Simulation summary

When positive charge carriers (holes) in hexagonal BaCa2Y6O12 in P-6 is calculated with r2SCAN + SOC (remark: The holes are so heavy that they may hop rather than move in bands, which the calculation assumes), the Seebeck coefficient at 600 K (doping 1e+18 per cm³) is 819 μV/K, the Seebeck coefficient at 600 K (doping 1e+19 per cm³) is 620 μV/K, the Seebeck coefficient at 600 K (doping 1e+20 per cm³) is 422 μV/K and the Seebeck coefficient at 600 K (doping 1e+21 per cm³) is 225 μV/K. We ran r²SCAN on orthorhombic Ba3Ga2N4 in Pnna and found that its electron Frohlich coupling is 1.58, its electron polaron binding is 62 meV, its electron polaron mass is 0.54 m_e and its mean longitudinal polar phonon is 38 meV. When tetragonal AgHg2InTe4 in I-42m is calculated with r2SCAN+rVV10, the rms displacement along one axis at 298 K (Ag) is 0.189 Å, the rms displacement along one axis at 298 K (Hg) is 0.197 Å, the rms displacement along one axis at 298 K (In) is 0.140 Å and the rms displacement along one axis at 298 K (Te) is 0.144 Å. We ran r2SCAN+rVV10 on Ca4SbNTe in Cmcm (at 300 K) and found that its frequency below which heat is carried (50%) is 48 cm-1 and its frequency below which heat is carried (90%) is 173 cm-1.